WCu$_2$O$_4$ (C2/c) was studied in r²SCAN, where its formation energy equals -1.48 eV per atom.
Within r²SCAN, PtNa$_3$O$_4$ (I4/m) is found to have a formation energy of -1.18 eV per atom.